a free-standing (001) film of 6 cation layers cut from polar orthorhombic (Pca21) Hf0.5Zr0.5O2 (polar axis c, Hf and Zr in alternate planes, with 2 × (O added as a peroxide) on each face per 26 Å² cell, faces named by its polarization as cut) was studied in r2SCAN on r2SCAN+rVV10 geometries (remark: not checked against measurements), where its parent bulk phase energy with the monoclinic (P21/c) bulk set to zero equals 55.3 meV per cation.

Within rev-vdW-DF2, the elementary step SiI2* + * → SiI* + I* on C54-TiSi2(111) with Si termination is found to have a dTS(Si-I), breaking bond of 3.45 Å, a rigid-slab imaginary frequency at the first-order saddle point, given as a positive number of 56 1/cm, a Q_ads^TS (Bader, net) of -0.52 e and a zero-point energy correction to the forward activation energy of -0.01 eV.

The complex formed by an interstitial Cu atom and a substitutional Zn impurity (Cu(i)–Zn(Si)) in Si (charge +1, spin 1, about C3v symmetry, nucleus: Si with 4 Si at 2.35 Å, 3.83 Å from the atom with the most spin, mean of 3 alike) was studied in r2SCAN on HSE06 geometries (remark: the ground state is unsure; probably depends on the cell's size), where its atomic spin population (Voronoi partitioning) equals 0.030 electrons.

Within r2SCAN, Mg migration by the interstitial mechanism in TiC (Fm-3m) is found to have a QTAIM (Bader) net atomic charge of Mg at the saddle point of 1.55 e, a local magnetic moment on Mg in the transition state of 0.0 μ_B, a V_rel (saddle point) of 20.1 Å3, a d_min(Mg-C) at the TS of 1.87 Å and a d_min(Mg-Ti) at the TS of 2.08 Å.

Within ωB97M(2)//PBE0-D3(BJ), the gas-phase reaction BH2(CF3) → BH(CF3) + H (remark: not checked against measurements) is found to have a bond dissociation enthalpy at 298 K of 449.1 kJ mol⁻¹.

Within r2SCAN + one-dimensional multiphonon theory with HSE06 coupling, a Cr-for-Al substitution (Cr(Al)) in alpha-Al2O3 (R-3c) (spin state with total moment 1 μB for defect charge +2 and 2 μB for defect charge +1) (remark: such values missed their lab check badly, and real capture can be far faster) is found to have a direct non-radiative multiphonon capture cross-section for holes at 300 K, defect initially in charge state +1 of 5.8e-23 cm².

Pd on C's site in 3C-SiC (F-43m) (charge +2, no free-carrier scattering, 1e20 defects/cm³) was studied in HSE06 (partly with r2SCAN force constants) + T-matrix and Boltzmann transport (remark: the same calculation in r2SCAN missed its lab check on dopants that give free carriers; the defect's scattering is probably a little low; may not be converged in the phonon mesh; from a small supercell, whose images affect the defect strongly), where its relative reduction in κph (300 K) equals 63 % and its 1/κ_defective − 1/κ_pristine at 300 K equals 3.1 m K/kW.

Within r2SCAN+rVV10, pyridine adsorbed on bare monoclinic ZrO2(-111) (coverage 0.75 × 10¹⁴ cm⁻², molecular state) is found to have an electronic adsorption energy ΔE_ads, exothermic negative of -1.41 eV.

The band of the symmetric C-H stretch of CH3 bonded to N (mixed with the C-H stretch of CH2 bonded to C and N; the higher in wavenumber of 2 such; one mode per cell) at the reacting site after the step Ge-H* + Hf(NEtMe)4 → Ge-Hf(NEtMe)3* + HNEtMe on Ge(100)-(2×1), with one H on each dimer atom (1.3 nm² cell) was studied in rev-vdW-DF2 (remark: not checked against measurements; the product may have lower forms), where its surface-normal component of the infrared intensity per cell equals 0.5 km/mol.

The reaction O-AlMe2* + O3 → O-AlMe(CH2-OOOH)* (oxidant's insertion; following O-H* + AlMe3 → O-AlMe2* + CH4; the grafted Al is bonded to one O and one OH of the surface) on α-cristobalite SiO2(101) terminated by 4.9 non-geminal single silanol groups per nm² (surface cell area 1.63 nm²) was studied in HSE06-D3(BJ)//r2SCAN+rVV10 (remark: not checked against measurements), where its adsorption energy of the reactant before it reacts (negative values mean binding) equals -0.24 eV and its E_rxn (product vs. separated reactants) equals -1.92 eV.

An O atom (bonded to 1 In and 2 Ga; 2.35 Å from the defect) at interstitial H (charge +1; as a hydroxyl; nearest metals Zn at 2.4 Å, In at 2.4 Å, Zn at 2.5 Å, Zn at 2.7 Å and Zn at 2.7 Å) in amorphous phase of In-Ga-Zn-O with 1:3:2 cation stoichiometry was studied in r2SCAN (remark: not checked against measurements; a learned potential made the glass; without the cell's charged background, about 0.2 eV higher per unit of positive charge; with the core hole its sign may differ), where its O 1s binding energy shift without final-state effects, relative to the O average in the defect-free film equals 0.21 eV and its initial-state contribution to the O 1s binding energy shift, referenced to the same atom with no defect present equals 0.20 eV.

Within r2SCAN+rVV10, the reaction Si-Si + NH3 → Si-NH2 + H-Si of one molecule with one Si-Si bond in a-Si:H supercell of composition H12Si108 (hydrogen atomic fraction 10%) (at a 2.33 Å bond chosen as representative, where the Si under attack is bound to 4 Si and the departing Si to 4 Si, the latter's back bonds at 98°, 99° and 102° to the bond) (remark: not checked against measurements; a learned potential made the glass; some cells of the glass have a lower form) is found to have an encounter complex energy relative to the infinitely separated molecule and glass of -0.13 eV.

Within transition-state theory on rev-vdW-DF2//r2SCAN+rVV10, the reaction MoCp2H2 → MoH(C5H5)2* + H* (MoCp2H2 = bis(cyclopentadienyl)dihydridomolybdenum) at a full inhibitor layer of bis(dimethylamino)dimethylsilane (bound by SiMe2(NMe2)2 → SiC4H12N* + C2H6N*; 1.3 per nm²), less one molecule per cell, on W(110) (clean surface) (A = 1.48 nm², P = 10 Pa) (remark: not checked against measurements; with estimated vibrations) is found to have an Arrhenius Ea of the reaction from the adsorbed state at 250 °C of 0.45 eV, a log10 of the rate constant from the adsorbed state in s⁻¹ at 250 °C of 8.7, a base-10 logarithm of the reverse rate coefficient in s⁻¹ at 250 °C of 10.2 and a log10 of the reactive sticking coefficient at 250 °C of 0.0.

The etch step (*Br)2(*O)2HfBr2 → the surface without it + HfBr4(g) (HfBr4 leaving; once the site has reacted with 4 HBr) on clean surface of amorphous HfO2 (surface unit cell of 1.19 nm²) was studied in ωB97M-V//r2SCAN+rVV10 (remark: not checked against measurements; a lower path may exist; it's only for a move to another site; one patch of a glass that a learned potential made; the saddle may be that of another motion), where its E_act relative to an intermediate state equals 0.68 eV and its reverse reaction barrier with an intermediate as the initial state equals 0.96 eV.

Within r2SCAN, an O atom (bonded to 2 In and 1 Ga; 3.37 Å from the defect) at an O vacancy (charge 0; the missing O was bonded to 2 In and 1 Ga; nearest metals In at 1.5 Å, Ga at 1.9 Å, Zn at 3.0 Å, In at 3.1 Å and Ga at 3.4 Å) in low-density amorphous structure of InGaZnO4 at 4.75 grams per cubic centimetre (remark: such values missed their lab check; a learned potential made the glass; includes a lasting rearrangement of the glass) is found to have a ¹⁷O C_Q of 5.30 MHz and an electric-field-gradient (EFG) asymmetry η of 0.89.

TiCl4 adsorbed on fluorinated bixbyite Y2O3(111), with 3.1 bridging F per nm² (coverage 0.52 per nm², intact) was studied in RPA+rSE@PBEsol//r2SCAN+rVV10 (remark: not checked against measurements; partly dissociated, with a bond stretched by over 18%; a bond of the surface opens), where its electronic adsorption energy ΔE_ads, exothermic negative equals -2.88 eV.

The reaction In* + 3 F* + Si(CH3)3(OCH3)(g) → In vacancy + InF2(OCH3)(g) + SiF(CH3)3(g) at a top In atom (originally bonded to 3 O and 3 F) on surface-fluorinated bixbyite In2O3(111) (F coverage: 3.4 atoms/nm²) (surface unit cell of 1.78 nm²) was studied in rev-vdW-DF2//r2SCAN+rVV10 (remark: r2SCAN+rVV10 missed its lab check on which materials etch), where its energy of the overall reaction per atom removed equals 5.27 eV.

Within optB88-vdW//rev-vdW-DF2, the dissociation of adsorbed CH2CH into adsorbed CH2 and CH on Ni/Si-terminated NiSi(010) (lattice parameters b < a < c) (remark: not checked against measurements) is found to have a reaction energy E_rxn, non-interacting separate adsorbates of -0.30 eV.

Mg substituting for In near the a-HfO2/a-In2O3 interface (d_int = 3.0 Å (in a-In2O3, from interface #1)) was studied in TASK (remark: one site in one model; a metastable level in HSE06; the glass itself may hold the carrier; the same calculation in HSE06 missed its lab check), where its (0/-1) charge transition level above the VBM of amorphous In2O3 equals 0.58 eV.

Within r2SCAN+rVV10, a top Ni atom (originally bonded to 5 Cl) carrying 2 OH (the surface has 2 Cl fewer) on NiCl2(10-14) (surface unit cell of 1.44 nm²) is found to have a Bader atomic charge of Ni of 1.20 e, a total Bader charge of the ligands of -1.21 e, an outward shift of the Ni atom of -0.24 Å, a d_min(Ni–surface) of 2.29 Å and a remaining back-bond count of the Ni atom to the surface of 3.

The reaction HfI4 → HfI3* + I* at a full inhibitor layer of acetic acid (bound by AcOH → C2H3O2* + ½ H2; 7.6 per nm²), less one molecule per cell, on Ru(0001) (clean surface) (A = 1.57 nm², P = 10 Pa) was studied in transition-state theory on optB88-vdW//r2SCAN+rVV10 (remark: not checked against measurements; from a constrained structure, not a true saddle; the top may be a constrained point on the way into the layer; with estimated vibrations), where its log10(net TOF / s⁻¹) at 150 °C, without competing reactions equals -4.0, its log10(net TOF / s⁻¹) at 250 °C, without competing reactions equals -3.4 and its log10(net TOF / s⁻¹) at 350 °C, without competing reactions equals -2.9.

As in place of one Si atom 3.0 Å below the Co/Si-terminated CoSi(100) surface was studied in r2SCAN+rVV10 on rescaled rev-vdW-DF2 geometries (remark: the same calculation in rev-vdW-DF2 missed its lab check on pure metals; the slab may have a lower magnetic state), where its energy of the impurity at this site relative to the same kind of site 4.4 Å deep (negative means more stable here) equals -0.10 eV.

Within RPBE, the Σ53 (950)[001] symmetric tilt grain boundary in bcc Mo (remark: the same calculation in r2SCAN missed its lab check) is found to have a grain boundary formation energy of 1.992 J m⁻².

Within PBE0-D3(BJ)//ωB97X-D3(BJ), the gas-phase dissociation SiH(OMe)3 → Si(OMe)3 + H (remark: not checked against measurements) is found to have a 0 K bond dissociation energy of 3.91 eV.

Within transition-state theory on optB88-vdW//r2SCAN+rVV10, the reaction OH* + H2 → H* + H2O on TiN(111), with a full layer of O in the places of the next N, and H on one O in three (0.93 nm² cell, gas at 10 Pa) (remark: r2SCAN+rVV10 missed its lab check on barriers) is found to have a log10(net TOF / s⁻¹) at 150 °C, without competing reactions of -29.2, a log10(net TOF / s⁻¹) at 250 °C, without competing reactions of -23.1, a log10(net TOF / s⁻¹) at 350 °C, without competing reactions of -18.9 and a log10(net TOF / s⁻¹) at 450 °C, without competing reactions of -15.9.

Mo substituting for S in an isolated 2H-MoS2 monolayer biaxially stretched by 2% was studied in r2SCAN+rVV10 + SOC (remark: such values missed their lab check), where its charge-state transition level (+/0) referenced to the VBM equals 0.12 eV, its charge-state transition level (+/0) under the CBM equals 1.17 eV, its Fermi-level position of the +1/0 charge-state transition, with the vacuum level as zero equals -5.89 eV, its charge-state transition level (0/-) referenced to the VBM equals 1.11 eV, its charge-state transition level (0/-) under the CBM equals 0.18 eV and its Fermi-level position of the 0/-1 charge-state transition, with the vacuum level as zero equals -4.90 eV.

a stack of monoclinic HfO2(010) between TiN(001) electrodes with 7.5 more O per nm² (interface ID: 2) was studied in PBEsol (remark: one small model of the interface; the same calculation in HSE06 failed its lab check on electron barriers), where its p-type Schottky barrier height (Fermi level to oxide VBM) equals 2.30 eV.

a regular O atom near the interface of amorphous Al2O3 on β-Ga2O3(-201) (1.4 Å into the amorphous Al2O3 from interface 1, total charge +1, reaction: O-H → H on another O, sought towards the channel's middle) was studied in HSE06 (remark: one path at one site in one model; not checked against measurements), where its forward reaction barrier equals 0.32 eV, its ETS − EFS equals 0.55 eV and its reaction energy ΔEr (EFS − EIS) equals -0.23 eV.

Within LAK on r2SCAN geometries, an In atom (bonded to 6 O; 3.30 Å from the defect) at interstitial H (charge -1; as a hydroxyl; nearest metals Ga at 2.5 Å, In at 2.6 Å, In at 2.8 Å, In at 2.9 Å and In at 3.0 Å) in amorphous In-Ga oxide (In:Ga = 1:1) (remark: such values missed their lab check, which had only other elements; a learned potential made the glass; metals trap two of the electrons, and in HSE06 such forms are almost never as stable as charge +1; includes a lasting rearrangement of the glass) is found to have a C_Q(¹¹⁵In) of -92 MHz.

oxygen vacancy in amorphous Ga–Zn–O (Ga:Zn = 5:1) (174-atom supercell, sample 1) was studied in HISS + transition-state theory with r2SCAN prefactors (remark: a learned potential made the glass; not checked against measurements; corrected for the glass's own relaxation; a lower path may be missing), where its defect diffusivity at 100 °C in charge state +2, as log10(D in cm²/s) equals -31.0, its defect diffusivity at 200 °C in charge state +2, as log10(D in cm²/s) equals -24.8, its defect diffusivity at 300 °C in charge state +2, as log10(D in cm²/s) equals -20.8 and its defect diffusivity at 400 °C in charge state +2, as log10(D in cm²/s) equals -18.0.

Within HSE06 ΔSCF on r2SCAN geometries, an Al-for-Ga substitution (Al(Ga)) in GaN (charge 0, atom: N with 1 Al at 1.89 Å and 3 Ga at 1.96 Å, 1.9 Å from the defect) (remark: such values missed their lab check) is found to have a N 1s core-level shift relative to the perfect crystal of -0.08 eV.

an O vacancy with one extra N atom near the interface between (001)-oriented bixbyite In2O3 and an amorphous Al2O3 overlayer (d_int = 1.2 Å (in a-Al2O3, from interface #1)) was studied in r2SCAN (remark: one site in one model; a lower structure may be missing; not checked against measurements), where its passivation reaction energy Er w.r.t. molecular N2, with the Fermi level midway between the VBM and CBM of In2O3 in the bixbyite structure (negative values exothermic) equals 3.11 eV and its passivation reaction energy (negative if exothermic) from NH3, releasing 3/2 H2 (Fermi level at mid-gap of bixbyite In2O3) equals 4.10 eV.